* GaSb3Se4Te2 (space group R3m, No. 160): HSE (remark: doubtful) theoretical band gap 0.2 eV